Computed values

beta-Ga2O3 [C2/m], Ni on Ga's site, on the Ga site with 6 O neighbours at a mean 2.00 Å, net spin 0 μB at charge +1 and 1 μB at charge 0 | DD-r2SCAN (remark: a lower electronic state was found; such values missed their lab check) | Franck–Condon energy E<sub>FC</sub> in final charge state +1, from the ground-state geometry of initial charge state 0: 1.10 eV | Huang-Rhys parameter for charge state +1, from the relaxed geometry of charge state 0: 21 | effective vibrational energy ħΩ of the charge +1 state along the +1/0 configuration coordinate: 47 meV | Franck–Condon energy E<sub>FC</sub> in final charge state 0, from the ground-state geometry of initial charge state +1: 1.12 eV | Huang-Rhys parameter for charge state 0, from the relaxed geometry of charge state +1: 23 | effective vibrational energy ħΩ of the charge 0 state along the +1/0 configuration coordinate: 42 meV
indium gallium zinc oxide (InGaZnO<sub>4</sub>) [P2/m], V<sub>O</sub> defect, cation-ordered structure, O site coordinated by 3 In + 1 Zn, average distance 2.12 Å, total magnetic moment 0 μB for q = +2 and 1 μB for q = +1, metastable configuration for q = +2 | DD-r2SCAN (remark: one charge is never the lowest (negative U); such values missed their lab check) | Franck–Condon energy E<sub>FC</sub> in final charge state +2, from the ground-state geometry of initial charge state +1: 1.06 eV | Huang-Rhys parameter for charge state +2, from the relaxed geometry of charge state +1: 46 | effective vibrational energy ħΩ of the charge +2 state along the +2/+1 configuration coordinate: 19 meV | effective vibrational energy ħΩ of the charge +1 state along the +2/+1 configuration coordinate: 19 meV | photoluminescence linewidth at 0 K for recombination of a valence-band hole with the defect in charge state +1: 0.43 eV
zinc-blende Si<sub>0.5</sub>Ge<sub>0.5</sub>, Sb<sub>Si</sub>-H<sub>i</sub> pair, ordered alloy, total magnetic moment 0 μB for q = +2 and 1 μB for q = +1, metastable configuration for q = +1 | HSE (remark: one charge is never the lowest (negative U); the pair isn't bound at some charges; such values missed their lab check) | Franck–Condon energy E<sub>FC</sub> in final charge state +2, from the ground-state geometry of initial charge state +1: 0.07 eV | Huang-Rhys parameter for charge state +2, from the relaxed geometry of charge state +1: 3.5 | effective vibrational energy ħΩ of the charge +2 state along the +2/+1 configuration coordinate: 20 meV | Franck–Condon energy E<sub>FC</sub> in final charge state +1, from the ground-state geometry of initial charge state +2: 0.07 eV | Huang-Rhys parameter for charge state +1, from the relaxed geometry of charge state +2: 3.4 | effective vibrational energy ħΩ of the charge +1 state along the +2/+1 configuration coordinate: 21 meV
4H-carborundum, Ti<sub>Si</sub>-V<sub>C</sub> pair, C_h–Si_k site pair, total magnetization 0 μ_B (q = +2) and 1 μ_B (q = +1) | HSE (remark: such values missed their lab check) | Franck–Condon energy E<sub>FC</sub> in final charge state +2, from the ground-state geometry of initial charge state +1: 0.44 eV | Huang-Rhys parameter for charge state +2, from the relaxed geometry of charge state +1: 9.5 | effective vibrational energy ħΩ of the charge +2 state along the +2/+1 configuration coordinate: 40 meV | Franck–Condon energy E<sub>FC</sub> in final charge state +1, from the ground-state geometry of initial charge state +2: 0.43 eV | Huang-Rhys parameter for charge state +1, from the relaxed geometry of charge state +2: 9.3 | effective vibrational energy ħΩ of the charge +1 state along the +2/+1 configuration coordinate: 40 meV
diamond cubic Si [Fd-3m], Cl on Si's site, net spin 1 μB at charge +2 and 0 μB at charge +1 | HISS (remark: the spin is unsure; may be a broken-symmetry spin state; such values missed their lab check) | Franck–Condon energy E<sub>FC</sub> in final charge state +2, from the ground-state geometry of initial charge state +1: 0.15 eV | Huang-Rhys parameter for charge state +2, from the relaxed geometry of charge state +1: 10 | effective vibrational energy ħΩ of the charge +2 state along the +2/+1 configuration coordinate: 15 meV | Franck–Condon energy E<sub>FC</sub> in final charge state +1, from the ground-state geometry of initial charge state +2: 0.17 eV | Huang-Rhys parameter for charge state +1, from the relaxed geometry of charge state +2: 10 | effective vibrational energy ħΩ of the charge +1 state along the +2/+1 configuration coordinate: 17 meV
β-trisilicon tetranitride, Au<sub>i</sub> defect, net spin moment: 1 μB for charge -2, 0 μB for charge -3 | HISS (remark: one charge is never the lowest (negative U); such values missed their lab check) | Franck–Condon energy E<sub>FC</sub> in final charge state -2, from the ground-state geometry of initial charge state -3: 1.10 eV | Huang-Rhys parameter for charge state -2, from the relaxed geometry of charge state -3: 17 | effective vibrational energy ħΩ of the charge -2 state along the -2/-3 configuration coordinate: 59 meV | Franck–Condon energy E<sub>FC</sub> in final charge state -3, from the ground-state geometry of initial charge state -2: 1.20 eV | Huang-Rhys parameter for charge state -3, from the relaxed geometry of charge state -2: 16 | effective vibrational energy ħΩ of the charge -3 state along the -2/-3 configuration coordinate: 70 meV
periclase (magnesium monoxide), P<sub>O</sub> defect, net spin moment: 1 μB for charge +2, 2 μB for charge +1 | DD-r2SCAN (remark: one charge is never the lowest (negative U); a lower electronic state was found; such values missed their lab check) | Franck–Condon energy E<sub>FC</sub> in final charge state +2, from the ground-state geometry of initial charge state +1: 1.96 eV | Franck–Condon energy E<sub>FC</sub> in final charge state +1, from the ground-state geometry of initial charge state +2: 3.56 eV
wurtzite gallium mononitride, Ni<sub>Ga</sub> defect, net spin moment: 3 μB for charge 0, 2 μB for charge -1 | HISS (remark: such values missed their lab check) | Franck–Condon energy E<sub>FC</sub> in final charge state 0, from the ground-state geometry of initial charge state -1: 0.60 eV | Huang-Rhys parameter for charge state 0, from the relaxed geometry of charge state -1: 9.1 | effective vibrational energy ħΩ of the charge 0 state along the 0/-1 configuration coordinate: 61 meV | Franck–Condon energy E<sub>FC</sub> in final charge state -1, from the ground-state geometry of initial charge state 0: 0.62 eV | Huang-Rhys parameter for charge state -1, from the relaxed geometry of charge state 0: 9.6 | effective vibrational energy ħΩ of the charge -1 state along the 0/-1 configuration coordinate: 59 meV
alpha-quartz silicon(IV) oxide, Pd<sub>Si</sub> defect, M<sub>tot</sub> = 2 μ_B at q = 0, M<sub>tot</sub> = 1 μ_B at q = -1, metastable state at q = -1 | DD-r2SCAN (remark: the spin is unsure; a lower state was found; such values missed their lab check) | Franck–Condon energy E<sub>FC</sub> in final charge state 0, from the ground-state geometry of initial charge state -1: 1.20 eV | Huang-Rhys parameter for charge state 0, from the relaxed geometry of charge state -1: 43 | effective vibrational energy ħΩ of the charge 0 state along the 0/-1 configuration coordinate: 21 meV | Franck–Condon energy E<sub>FC</sub> in final charge state -1, from the ground-state geometry of initial charge state 0: 1.25 eV | Huang-Rhys parameter for charge state -1, from the relaxed geometry of charge state 0: 38 | effective vibrational energy ħΩ of the charge -1 state along the 0/-1 configuration coordinate: 26 meV
carbon (C) [Fd-3m], Ni<sub>C</sub> defect, net spin moment: 0 μB for charge +2, 1 μB for charge +1 | DD-r2SCAN (remark: such values missed their lab check) | Franck–Condon energy E<sub>FC</sub> in final charge state +2, from the ground-state geometry of initial charge state +1: 0.25 eV | Huang-Rhys parameter for charge state +2, from the relaxed geometry of charge state +1: 5.6 | effective vibrational energy ħΩ of the charge +2 state along the +2/+1 configuration coordinate: 45 meV | Franck–Condon energy E<sub>FC</sub> in final charge state +1, from the ground-state geometry of initial charge state +2: 0.24 eV | Huang-Rhys parameter for charge state +1, from the relaxed geometry of charge state +2: 5.3 | effective vibrational energy ħΩ of the charge +1 state along the +2/+1 configuration coordinate: 45 meV
monoclinic hafnium(IV) oxide, C<sub>i</sub> defect, M<sub>tot</sub> = 0 μ_B at q = +4, M<sub>tot</sub> = 1 μ_B at q = +3, metastable state at q = +3 | DD-r2SCAN (remark: one charge is never the lowest (negative U); such values missed their lab check) | Franck–Condon energy E<sub>FC</sub> in final charge state +4, from the ground-state geometry of initial charge state +3: 1.32 eV | Huang-Rhys parameter for charge state +4, from the relaxed geometry of charge state +3: 40 | effective vibrational energy ħΩ of the charge +4 state along the +4/+3 configuration coordinate: 28 meV | effective vibrational energy ħΩ of the charge +3 state along the +4/+3 configuration coordinate: 28 meV
monoclinic zirconium(IV) oxide, V<sub>O</sub> defect, O site, CN = 3 (Zr), d<sub>avg</sub> = 2.09 Å, M = 1 μB (q = +1), 0 μB (q = 0), metastable at q = 0 | DD-r2SCAN (remark: such values missed their lab check) | Franck–Condon energy E<sub>FC</sub> in final charge state +1, from the ground-state geometry of initial charge state 0: 0.95 eV | Huang-Rhys parameter for charge state +1, from the relaxed geometry of charge state 0: 24 | effective vibrational energy ħΩ of the charge +1 state along the +1/0 configuration coordinate: 33 meV | Franck–Condon energy E<sub>FC</sub> in final charge state 0, from the ground-state geometry of initial charge state +1: 0.88 eV | Huang-Rhys parameter for charge state 0, from the relaxed geometry of charge state +1: 23 | effective vibrational energy ħΩ of the charge 0 state along the +1/0 configuration coordinate: 31 meV
wurtzite AlN [P63mc], N on Al's site, net spin 1 μB at charge -3 and 0 μB at charge -4, in a metastable form at charge -3 | HSE (remark: an unsure charge correction; such values missed their lab check) | Franck–Condon energy E<sub>FC</sub> in final charge state -3, from the ground-state geometry of initial charge state -4: 1.57 eV | Franck–Condon energy E<sub>FC</sub> in final charge state -4, from the ground-state geometry of initial charge state -3: 1.19 eV
wurtzite ZnO [P63mc], vacancy of O, net spin 0 μB at charge +2 and 1 μB at charge +1 | r²SCAN (remark: one charge is never the lowest (negative U); such values missed their lab check) | Franck–Condon energy E<sub>FC</sub> in final charge state +2, from the ground-state geometry of initial charge state +1: 1.10 eV | Huang-Rhys parameter for charge state +2, from the relaxed geometry of charge state +1: 70 | effective vibrational energy ħΩ of the charge +2 state along the +2/+1 configuration coordinate: 13 meV | effective vibrational energy ħΩ of the charge +1 state along the +2/+1 configuration coordinate: 13 meV
ordered Hf<sub>0.5</sub>Zr<sub>0.5</sub>O<sub>2</sub> [Pc], V<sub>O</sub> defect, O site, CN = 2 Hf + 2 Zr, ⟨d⟩ = 2.19 Å, M = 1 μB (q = +1) and 0 μB (q = 0), metastable geometry for q = +1 | HSE (remark: such values missed their lab check) | Franck–Condon energy E<sub>FC</sub> in final charge state +1, from the ground-state geometry of initial charge state 0: 0.98 eV | Huang-Rhys parameter for charge state +1, from the relaxed geometry of charge state 0: 29 | effective vibrational energy ħΩ of the charge +1 state along the +1/0 configuration coordinate: 27 meV | Franck–Condon energy E<sub>FC</sub> in final charge state 0, from the ground-state geometry of initial charge state +1: 0.95 eV | Huang-Rhys parameter for charge state 0, from the relaxed geometry of charge state +1: 28 | effective vibrational energy ħΩ of the charge 0 state along the +1/0 configuration coordinate: 28 meV
zinc-blende indium monophosphide, V<sub>P</sub> defect, net spin moment: 1 μB for charge 0, 0 μB for charge -1 | HSE (remark: one charge is never the lowest (negative U); such values missed their lab check) | Franck–Condon energy E<sub>FC</sub> in final charge state 0, from the ground-state geometry of initial charge state -1: 0.37 eV | Huang-Rhys parameter for charge state 0, from the relaxed geometry of charge state -1: 40 | effective vibrational energy ħΩ of the charge 0 state along the 0/-1 configuration coordinate: 9 meV | Franck–Condon energy E<sub>FC</sub> in final charge state -1, from the ground-state geometry of initial charge state 0: 0.45 eV | Huang-Rhys parameter for charge state -1, from the relaxed geometry of charge state 0: 36 | effective vibrational energy ħΩ of the charge -1 state along the 0/-1 configuration coordinate: 12 meV
alpha-Al2O3 [R-3c], Rh on Al's site, net spin 2 μB at charge +2 and 1 μB at charge +1 | HSE (remark: such values missed their lab check) | Franck–Condon energy E<sub>FC</sub> in final charge state +2, from the ground-state geometry of initial charge state +1: 0.88 eV | Huang-Rhys parameter for charge state +2, from the relaxed geometry of charge state +1: 11 | effective vibrational energy ħΩ of the charge +2 state along the +2/+1 configuration coordinate: 66 meV | Franck–Condon energy E<sub>FC</sub> in final charge state +1, from the ground-state geometry of initial charge state +2: 0.95 eV | Huang-Rhys parameter for charge state +1, from the relaxed geometry of charge state +2: 12 | effective vibrational energy ħΩ of the charge +1 state along the +2/+1 configuration coordinate: 68 meV